[r2SCAN+rVV10] SnCl2 in P-3m1, (11-22) surface (remark: perhaps lowered by a distortion): γ_surf = 0.10 J m-2
[DFT-r2SCAN] orthorhombic ordered Ta1.5Nb0.5Ni(133) slab in Fmm2, orthorhombic, spin polarization neglected: γ_surf = 2.98 J m-2
[r2SCAN+rVV10] orthorhombic GeSeS(011) slab in I212121, orthorhombic: γ_surf = 0.58 J m-2
[DFT-r2SCAN] hexagonal VRe3N2 in P-6m2, hexagonal: bulk modulus B0 = 398 GPa
[r2SCAN+rVV10] LiAlTeSe in Pna21: mass density = 3.80 g/cm^3, formation energy with respect to competing phases = 7 meV per atom, cohesion energy = 3.67 eV per atom
[DFT-r2SCAN] rhombohedral Ni4Pt3 in R3, rhombohedral: total magnetic moment per atom = 0.64 μ_B/atom
[DFT-r2SCAN] cubic Si27As4(111) slab in I-43m, cubic (remark: may be polar): γ_surf = 1.52 J m-2
[DFT-r2SCAN] NiCuSb2 in P-3m1, (11-21) surface, no spin: γ_surf = 0.86 J m-2